Computed values

Q: What does DFT (r2SCAN) give for Mg3RuRh2In3 in P-62m?
A: The ΔH$_{f}$ is -0.3 eV atom⁻¹.

Q: What does r²SCAN+U give for Rb2Ni3InF12 in R-3m?
A: The ΔH$_{f}$ is -2.5 eV atom⁻¹.

Q: What does DFT (r2SCAN) give for CaScB12 in P4/mmm?
A: The ΔH$_{f}$ is -0.4 eV atom⁻¹.

Q: What does r²SCAN+rVV10 give for K3Ac2NpTe6 in C2/m?
A: The ΔH$_{f}$ is -1.6 eV atom⁻¹.